Calculations on gaseous Se(iBu)2 with PBE0-D3(BJ) yield a Se-C bond distance, center to ligand of 1.951 Å, an intrinsic atomic orbital charge on the central Se of 0.12 e and an atoms-in-molecules (AIM) charge of the central Se atom of 0.14 e.

With PBE0-D3(BJ), we obtain for gaseous SeMe(SMe) a Se-C bond distance, center to ligand of 1.948 Å, a Se-S bond distance, center to ligand of 2.173 Å, an intrinsic atomic orbital charge on the central Se of 0.12 e and an atoms-in-molecules (AIM) charge of the central Se atom of 0.20 e.